DFT (PBE) gives Mn2Cd2AsPI2 [P3m1] (SL with (m, n) = (1, 1)) a density of states N(E) averaged over approximately EF ± 0.4 eV of 0.426 states/eV per atom, a spin polarisation in the vicinity of the Fermi level of -9.16 % and a max. atomic spin moment ms of 3.942 μB.

DFT (PBE) gives PdPtBiSn [P3m1] (SL with (m, n) = (3, 3)) (remark: doubtful: the k-mesh, or the interpolation on it, may be too coarse) a density of states N(E) averaged over approximately EF ± 0.4 eV of 0.483 states/eV per atom.